Computed values

compound; system; method; remark; result
amorphous InGaZnO4 (cooled at 3 K/ps); "Zn atom (bonded to 4 O; 3.59 Å from the defect) at interstitial H (charge -1; as H on metal; nearest metals Zn at 1.6 Å, Ga at 2.0 Å, Zn at 2.2 Å, Zn at 2.8 Å and Ga at 2.9 Å)"; r2SCAN; "such values missed their lab check; a learned potential made the glass; usually not the lowest form at this charge"; "C_Q (e²qQ/h) of ⁶⁷Zn -17.7 MHz; EFG asymmetry parameter η 0.82"
non-crystalline In–Ga–Zn oxide with [In]:[Ga]:[Zn] = 1:1:4; "Zn atom (bonded to 4 O; 2.63 Å from the defect) at interstitial H (charge -1; as H on metal; nearest metals Zn at 1.6 Å, Zn at 1.9 Å, Zn at 2.6 Å, Zn at 2.8 Å and Zn at 2.9 Å)"; LAK on r²SCAN geometries; "such values missed their lab check; a learned potential made the glass; usually not the lowest form at this charge; includes a lasting rearrangement of the glass; the sign means little, as η is near 1"; C_Q (e²qQ/h) of ⁶⁷Zn 20.1 MHz